[r2SCAN+U+rVV10] Ga₂I₈V in C2/m: Ga 4s orbital occupancy per atom = 1.1, centroid of the occupied Ga 4s PDOS (E_VBM = 0) = -7.30 eV, Ga 4p orbital occupancy per atom = 1.8, V 3d orbital occupancy per atom = 3.7, centroid of the occupied V 3d PDOS (E_VBM = 0) = -0.81 eV, I 5p orbital occupancy per atom = 5.2
[r²SCAN] HfIr₂LaNb in I-4m2: La 5d orbital occupancy per atom = 2.1, La 5d-band center vs. E_F (occupied states) = -2.31 eV, La 4f orbital occupancy per atom = 0.2, La 4f-band center vs. E_F (occupied states) = -2.06 eV, Hf 5d orbital occupancy per atom = 3.0, Hf 5d-band center vs. E_F (occupied states) = -2.72 eV
[r²SCAN] Mo₂NbTaW₄ in P-4m2: Mo 4d orbital occupancy per atom = 5.3, Mo 4d-band center vs. E_F (occupied states) = -2.51 eV
[r2SCAN+U] Cl₁₈K₂MnNb₆ in R-3: K 3p orbital occupancy per atom = 6.0, centroid of the occupied K 3p PDOS (E_VBM = 0) = -14.22 eV, Mn 3d orbital occupancy per atom = 5.2, centroid of the occupied Mn 3d PDOS (E_VBM = 0) = -4.16 eV, Nb 4d orbital occupancy per atom = 3.8, centroid of the occupied Nb 4d PDOS (E_VBM = 0) = -3.06 eV